Simulation summary

Ag2 Au1 Ca4 In1 in #166, recoil-free γ-ray resonance absorption by gold-197
functional: DFT (r2SCAN)
quadrupole splitting (Au): 0.56 mm/s
field gradient Vzz (Au): 5.29 ×10²¹ V/m²
field gradient's asymmetry (Au): 0.00

Cu1 Ir1 O5 Pb1 in #12
functional: r2SCAN+U
sizes of spin moments (with spin-orbit coupling, Cu): 0.59 μB
net spin moment (with spin-orbit coupling): 0.86 μB per formula unit